monoclinic TiHg4GeSe8 [C2]
functional: PBEsol
ΔE_f: -0.34 eV/atom